Ti2N in P42/mnm, F migration by the interstitial mechanism, in the fastest direction, along [001], under 1 bar of F2, as if the solution stayed dilute and no compound formed
functional: r²SCAN+rVV10 + harmonic transition-state theory on rescaled r²SCAN geometries and vibrations
remark: not checked against measurements; beyond the dilute limit, so only a formal value
log10 permeability in atoms/(m·s) at 100 °C: 55.3
log10 permeability in atoms/(m·s) at 400 °C: 38.5
log10 permeability in atoms/(m·s) at 800 °C: 30.8

wolfram in Pm-3n, O interstitial migration, in 1 bar H2O + 1 bar H2, dilute limit assumed, compound phases excluded
functional: r²SCAN + harmonic transition-state theory
remark: this method missed its lab check on diffusivities
log10 permeability in atoms/(m·s) at 100 °C: -22.6
log10 permeability in atoms/(m·s) at 400 °C: -3.6
log10 permeability in atoms/(m·s) at 800 °C: 5.3

CoSi in P213, F migration by the interstitial mechanism, under 1 bar each of HF and H2, as if the solution stayed dilute and no compound formed
functional: RPBE + harmonic transition-state theory on rescaled r²SCAN geometries and vibrations
remark: not checked against measurements
log10 permeability in atoms/(m·s) at 100 °C: -64.7
log10 permeability in atoms/(m·s) at 400 °C: -27.8
log10 permeability in atoms/(m·s) at 800 °C: -10.6

TiSi2 in Fddd, S migration by the interstitial mechanism, at rest S takes a site of Si and pushes that atom out, with a the shortest axis and c the longest, in the fastest direction, along [001], under 1 bar of S2, as if the solution stayed dilute and no compound formed
functional: r²SCAN+rVV10 + harmonic transition-state theory on rescaled r²SCAN geometries and vibrations
remark: not checked against measurements
log10 permeability in atoms/(m·s) at 100 °C: -19.7
log10 permeability in atoms/(m·s) at 400 °C: -3.0
log10 permeability in atoms/(m·s) at 800 °C: 4.8

scandium trialuminide in Pm-3m, Cl interstitial migration, Cl2 pressure of 1 bar, dilute limit assumed, compound phases excluded
functional: r²SCAN + harmonic transition-state theory
remark: not checked against measurements
log10 permeability in atoms/(m·s) at 100 °C: -34.3
log10 permeability in atoms/(m·s) at 400 °C: -11.0
log10 permeability in atoms/(m·s) at 800 °C: -0.1

Mo in Im-3m, N migration by the interstitial mechanism, under 1 bar of N2, as if the solution stayed dilute and no compound formed
functional: RPBE + harmonic transition-state theory on rescaled r²SCAN geometries and vibrations
remark: the same calculation in r2SCAN missed its lab check on diffusivities
log10 permeability in atoms/(m·s) at 100 °C: -4.9
log10 permeability in atoms/(m·s) at 400 °C: 5.3
log10 permeability in atoms/(m·s) at 800 °C: 10.1

NiSi in Pnma, N migration by the interstitial mechanism, in the fastest direction, along [100], under 1 bar each of NH3 and H2, as if the solution stayed dilute and no compound formed
functional: RPBE + harmonic transition-state theory on rescaled r²SCAN geometries and vibrations
remark: not checked against measurements; one hop wasn't confirmed by a DFT saddle, so a barrier may be higher; reaching this path from the most stable site may cost more
log10 permeability in atoms/(m·s) at 100 °C: -23.7
log10 permeability in atoms/(m·s) at 400 °C: -2.9
log10 permeability in atoms/(m·s) at 800 °C: 6.9

elemental rhodium in Fm-3m, O interstitial migration, O2 pressure of 1 bar, dilute limit assumed, compound phases excluded
functional: PBEsol + harmonic transition-state theory on rescaled r²SCAN geometries and vibrations
remark: the same calculation in r2SCAN missed its lab check on diffusivities
log10 permeability in atoms/(m·s) at 100 °C: -21.5
log10 permeability in atoms/(m·s) at 400 °C: -4.0
log10 permeability in atoms/(m·s) at 800 °C: 4.3

tantalum diboride in P6/mmm, H interstitial migration, without tunneling correction, along the fastest diffusion direction, parallel to the (001) plane, p(H2) = 1 bar, dilute-solution approximation, compound formation ignored
functional: RPBE + harmonic transition-state theory on rescaled r²SCAN geometries and vibrations
remark: not checked against measurements; the real crystal is probably full of vacancies, unlike this ideal one
log10 permeability in atoms/(m·s) at 100 °C: -23.2
log10 permeability in atoms/(m·s) at 400 °C: -4.4
log10 permeability in atoms/(m·s) at 800 °C: 4.3

zirconium boride in P6/mmm, H interstitial migration, without tunneling correction, along the fastest diffusion direction, parallel to the (001) plane, p(H2) = 1 bar, dilute-solution approximation, compound formation ignored
functional: r²SCAN + harmonic transition-state theory
remark: not checked against measurements
log10 permeability in atoms/(m·s) at 100 °C: -8.1
log10 permeability in atoms/(m·s) at 400 °C: 3.9
log10 permeability in atoms/(m·s) at 800 °C: 9.5

RuAl in Pm-3m, Cl migration by the interstitial mechanism, under 1 bar each of HCl and H2, as if the solution stayed dilute and no compound formed
functional: PBEsol + harmonic transition-state theory on rescaled r²SCAN geometries and vibrations
remark: not checked against measurements; the small cell strains the saddle, raising its energy
log10 permeability in atoms/(m·s) at 100 °C: -74.3
log10 permeability in atoms/(m·s) at 400 °C: -33.5
log10 permeability in atoms/(m·s) at 800 °C: -14.5

rhodium aluminide in Pm-3m, F interstitial migration, F2 pressure of 1 bar, dilute limit assumed, compound phases excluded
functional: r²SCAN + harmonic transition-state theory
remark: not checked against measurements
log10 permeability in atoms/(m·s) at 100 °C: -2.1
log10 permeability in atoms/(m·s) at 400 °C: 7.0
log10 permeability in atoms/(m·s) at 800 °C: 11.2

copper dialuminide in I4/mcm, H interstitial migration, w/o tunneling, ∥ [001] (fastest axis), P_H2 = 1 bar, hypothetical dilute solid solution with no compound formed
functional: RPBE + harmonic transition-state theory on rescaled r²SCAN geometries and vibrations
remark: not checked against measurements; in at least one functional the barrier is too small to resolve; rough, as the barrier is comparable to kT
log10 permeability in atoms/(m·s) at 100 °C: 11.6
log10 permeability in atoms/(m·s) at 400 °C: 14.7
log10 permeability in atoms/(m·s) at 800 °C: 16.1

tantalum(IV) carbide in Fm-3m, F interstitial migration, at rest F takes a site of C and pushes that atom out, under 1 bar of F2, as if the solution stayed dilute and no compound formed
functional: r²SCAN + harmonic transition-state theory
remark: not checked against measurements; one saddle of the network is mostly a move of host atoms, with an assumed prefactor
log10 permeability in atoms/(m·s) at 100 °C: -33.8
log10 permeability in atoms/(m·s) at 400 °C: -10.8
log10 permeability in atoms/(m·s) at 800 °C: -0.1

zirconium(III) nitride in Fm-3m, H interstitial migration, without tunneling correction, p(H2) = 1 bar, dilute limit assumed, compound formation ignored
functional: PBEsol + harmonic transition-state theory on rescaled r²SCAN geometries and vibrations
remark: not checked against measurements
log10 permeability in atoms/(m·s) at 100 °C: -15.8
log10 permeability in atoms/(m·s) at 400 °C: 0.0
log10 permeability in atoms/(m·s) at 800 °C: 7.3

iridium in Fm-3m, N interstitial migration, N2 pressure of 1 bar, dilute limit assumed, compound phases excluded
functional: RPBE + harmonic transition-state theory on rescaled r²SCAN geometries and vibrations
remark: the same calculation in r2SCAN missed its lab check on diffusivities
log10 permeability in atoms/(m·s) at 100 °C: -52.4
log10 permeability in atoms/(m·s) at 400 °C: -21.0
log10 permeability in atoms/(m·s) at 800 °C: -6.3